CdAg2SiS3Se [No. 8], (010) surface plane, 11.7 Å film by HSE06 -> surface energy 0.36 J/m2
Co2RbSe2 [No. 139], (101) surface plane, 7.4 Å film by r2SCAN (remark: doubtful: it includes the strain energy of another functional's geometry) -> surface energy 0.55 J/m2
Pt2Cu3Al2 [R3m], (11-20) surface, 5.5 Å film by LDA (remark: doubtful: it includes the strain energy of another functional's geometry) -> surface energy 2.04 J/m2
AlAu2Pd2 [No. 139], (001) surface plane, 9.0 Å film by r2SCAN -> surface energy 1.03 J/m2
BaLa3 [P4/mmm], (110) surface, 10.5 Å film by r2SCAN -> surface energy 0.56 J/m2
AgIrMoW [No. 51], (100) surface plane, 8.9 Å film by HSEsol (remark: doubtful: it includes the strain energy of another functional's geometry) -> surface energy 2.51 J/m2
Ru4RhAl5 [P4/m], (110) surface, 9.4 Å film by HISS (remark: doubtful: it includes the strain energy of another functional's geometry) -> surface energy 2.97 J/m2
MgCa4Sr [No. 123], (110) surface plane, 8.5 Å film by PBEsol -> surface energy 0.51 J/m2
InAg8Au2 [No. 12], (001) surface plane, 18.7 Å film by HSE06 (remark: doubtful: it includes the strain energy of another functional's geometry) -> surface energy 1.01 J/m2
CaPdAgZn [R3m], (11-20) surface, 8.8 Å film by HSE06 (remark: doubtful: it includes the strain energy of another functional's geometry) -> surface energy 0.88 J/m2
AlAg [No. 123], (100) surface plane, 12.8 Å film by MACE-MPA-0 (machine-learned potential) -> surface energy 0.79 J/m2
Cs2TeCl4Br2 [No. 139], (100) surface plane, 11.3 Å film by r2SCAN -> surface energy 0.11 J/m2
Hf2RhZn [P4/mmm], (110) surface, 4.6 Å film by PBEsol -> surface energy 1.90 J/m2
InSrP [No. 62], (100) surface plane, 3.7 Å film by SCAN+rVV10 (remark: doubtful: it includes the strain energy of another functional's geometry) -> surface energy 0.69 J/m2
Al2Ni2PtRu [No. 99], (110) surface plane, 9.9 Å film by r2SCAN -> surface energy 1.97 J/m2
ZnZr2Si [No. 38], (010) surface plane, 9.5 Å film by LDA (remark: doubtful: it includes the strain energy of another functional's geometry) -> surface energy 2.35 J/m2
GaCu2Pt5 [No. 55], (100) surface plane, 10.7 Å film by HISS (remark: doubtful: it includes the strain energy of another functional's geometry) -> surface energy 2.00 J/m2
Zn2AgAu2Sr [No. 164], (10-10) surface plane, 3.9 Å film by HSE06 (remark: doubtful: it includes the strain energy of another functional's geometry) -> surface energy 0.91 J/m2
CdSn4Se5 [I4/m], (100) surface, 4.7 Å film by WC (remark: doubtful: it includes the strain energy of another functional's geometry) -> surface energy 0.47 J/m2
NiIrY2 [No. 38], (010) surface plane, 3.9 Å film by r2SCAN -> surface energy 1.33 J/m2
CaPtCuGa2 [I-4m2], (100) surface, 4.1 Å film by PET-OMAD-S (machine-learned potential) -> surface energy 0.94 J/m2
HgAg2GeS3Te [No. 8], (010) surface plane, 8.0 Å film by r2SCAN+D3(BJ) -> surface energy 0.39 J/m2
Ti3Ni [Cmcm], (001) surface, 6.1 Å film by PBEsol -> surface energy 2.16 J/m2
AlInZr2 [No. 47], (110) surface plane, 10.0 Å film by r2SCAN -> surface energy 1.47 J/m2
Ag3AsS4 [Pmn21], (100) surface, 7.7 Å film by MS0 (remark: doubtful: it includes the strain energy of another functional's geometry) -> surface energy 0.21 J/m2
Mg2PbS3 [P-3m1], (11-20) surface, 3.8 Å film by r2SCAN+D3(BJ) (remark: doubtful: it includes the strain energy of another functional's geometry) -> surface energy 0.50 J/m2
GaCu2Y2 [No. 65], (110) surface plane, 7.7 Å film by r2SCAN -> surface energy 1.42 J/m2
NiV [No. 129], (101) surface plane, 10.3 Å film by PBEsol -> surface energy 3.24 J/m2
FeSeS [No. 14], (010) surface plane, 13.8 Å film by HSE06 -> surface energy 1.11 J/m2
AgAu4Ni [No. 123], (101) surface plane, 11.1 Å film by HSEsol (remark: doubtful: it includes the strain energy of another functional's geometry) -> surface energy 1.42 J/m2
Hg3CdMgTe5 [No. 44], (010) surface plane, 9.2 Å film by PBEsol -> surface energy 0.22 J/m2
CuYCaTe3 [No. 11], (010) surface plane, 6.3 Å film by BLYP (remark: doubtful: it includes the strain energy of another functional's geometry) -> surface energy 0.54 J/m2